We ran r2SCAN+rVV10 on Li₈PoTe₃ (Pm-3m) and found that its energy of mixing ΔE_mix (reference states: Li₂Po and Li₂Te, both in space group Fm-3m) is 2.525 meV/atom.